Calculated properties

Task: estimate the GGA-PBEsol result for Zr₂Pd₂Cu₂GaIn (P4̄m2).
Answer: density of states within about 0.4 eV of the Fermi energy 0.431 states/eV per atom

Task: estimate the GGA-PBEsol result for InGa₃P₂As₂ (Cm).
Answer: conduction-band effective mass 0.06 m_0

Q: What does PET-OMAD-S (machine-learned potential) give for a neutral iridium vacancy (VIr) (next to 4 Ir and 6 Zn) in SrIr₅Zn₇ (C2) (vs. pure elements, 26 atoms/cell)?
A: The E_form is 1.23 eV.

Task: estimate the r²SCAN result for WMo₃P₆As₂ (Cm).
Answer: density of states within about 0.4 eV of the Fermi energy 0.178 states/eV per atom, GH 129.9 GPa, VRH Young's modulus 313.2 GPa, Poisson's ratio (Voigt–Reuss–Hill average) 0.206, polycrystalline longitudinal sound velocity 6.930 km/s and transverse wave speed cT in a polycrystalline solid 4.218 km/s

Task: estimate the LDA result for Ti3Ru2Au (P4/mmm).
Answer: density of states within about 0.4 eV of the Fermi energy 0.778 states/eV per atom

Task: estimate the HSE06 result for the (010) face of double perovskite Ca₂NiWO₆ (11.0 Å thick).
Answer: ionization potential 6.38 eV

Q: What does GGA-PBEsol give for a neutral selenium vacancy (Vac(Se)) (next to 2 V) in CsVSe₃ (C222₁) (vs. pure elements, 40 atoms/cell)?
A: The E_form is 0.51 eV.

Task: estimate the r²SCAN result for a (010) film of SrYAuSe3 (about 8 Å thick (on the ordered crystal's own axes), with Te for the outermost Se).
Answer: ionization potential 5.30 eV

Q: What does r²SCAN give for the (100) face of MgCd₄Se₅ (I4̄) (19.1 Å thick)?
A: The surface energy is 0.69 J/m2.

Q: What does BLYP give for a neutral Mg vacancy in CaMgIn (P31m) (27-atom cell, from the pure elements) (remark: doubtful: it includes the strain energy of another functional's geometry)?
A: The E_form is 0.95 eV.

Q: What does HSEsol give for Ca₃Ga₄Al₂ (C2/m)?
A: The density of states within about 0.2 eV of the Fermi energy is 0.293 states/eV per atom.

Task: estimate the HSE06 result for a lead-on-barium substitution (PbBa) in Ba₂MnO₄ (I4/mmm) (1/10 substitution) (remark: not the ground state).
Answer: density of states within about 0.4 eV of the Fermi energy 0.068 states/eV per atom, electron spin polarization in an energy window around EF 19.71 %, total magnetic moment per cell 15 μ_B and largest local spin magnetic moment μ_spin 2.731 μ_B

Task: estimate the r2SCAN+D3(BJ)-ATM result for a neutral copper interstitial (Cuᵢ) in Ba₂TaAs₃ (Cmcm) (vs. pure elements, 24 atoms/cell).
Answer: E_form 1.32 eV

Q: What does r²SCAN give for the neutral indium self-interstitial (Inᵢ) in In₃Ga₄AlN₈ (R3m) (48 atoms/cell)?
A: The calculated largest energy gap near the Fermi level is 0.273 eV and the calculated energy separation between the highest filled and lowest empty states is 0.000 eV.

Q: What does HSE06 give for SnSe3 (P21/m) (remark: doubtful: it includes the strain energy of another functional's geometry)?
A: The formation enthalpy is -0.09 eV atom⁻¹.

Q: What does HSE12 give for Li₆NCl₃ (P3̄m1)?
A: The calculated Eg is 3.61 eV.